* Ga₂Al₂GeSb₂Te (P222): r2SCAN meta-GGA net magnetic moment 0.00 μB/atom
* Nb₂Si (I4/mcm): r2SCAN meta-GGA net magnetic moment 0.00 μB/atom
* RbCaVO4 (P21/m): r2SCAN meta-GGA net magnetic moment 0.00 μB/atom
* NaBr (F4̄3m): r²SCAN+rVV10 net magnetic moment 0.00 μB/atom
* TaVHgC (P3̄m1): r2SCAN meta-GGA net magnetic moment 0.00 μB/atom
* La₃SnO₆ (R3̄): r2SCAN meta-GGA net magnetic moment 0.00 μB/atom
* FeCo₃Sb₄ (C2/m): r2SCAN meta-GGA (remark: the magnetic order is undecided) net magnetic moment 0.00 μB/atom
* Ba₂SrZrH₂O₄ (P2₁/c): r2SCAN meta-GGA net magnetic moment 0.00 μB/atom
* BeB2O4 (P1): r2SCAN meta-GGA net magnetic moment 0.00 μB/atom
* Ti₁₁GeSi₄ (I422): r2SCAN meta-GGA net magnetic moment 0.00 μB/atom
* Zr2Rh2N (P-3m1): r2SCAN meta-GGA net magnetic moment 0.00 μB/atom
* RaPo (Fm3̄m): r²SCAN+rVV10 net magnetic moment 0.00 μB/atom